DFT results

At the r²SCAN+rVV10 level, CrCu8W (space group P2/m) (remark: doubtful: the cell and its end members may not have kept one structure) shows a mixing enthalpy with respect to R-3m WCu4 and R-3m CrCu4 of -13.45 meV atom⁻¹.